Compound & Space group & Case & Functional & Remark & Result \\
\hline
hexagonal Be3Pd2Sc & P6/mmm, no. 191 & - & r2SCAN & - & cell volume per atom 13.2 A^3/atom \\
orthorhombic TiHoO3 & Pnma, no. 62 & compare: elements & RPBE & 4f moments left out & maximum atomic moment m_max at the RPBE level 0.66 μ_B \\
chair graphane (CH) & - & - & r2SCAN+rVV10 & - & density ρ 1.70 g/cm3; E_coh 5.14 eV per atom \\
trigonal W2Tm3O3S4Cl3 & P3, no. 143 & - & vdW-DF-cx & 4f moments left out & magnetic moment 0.00 μB/atom \\